Calculated properties

Task: estimate the rev-vdW-DF2 result for KNi₂Se₂ [I4/mmm, tetragonal] (at 12 GPa).
Answer: density of states within about 0.2 eV of the Fermi level 0.951 states/eV per atom

Task: estimate the DFT (PBEsol) result for WRuAl2 [Ama2] (on the lattice of WRuIr2) (remark: doubtful).
Answer: density of states within about 0.2 eV of the Fermi level 0.581 states/eV per atom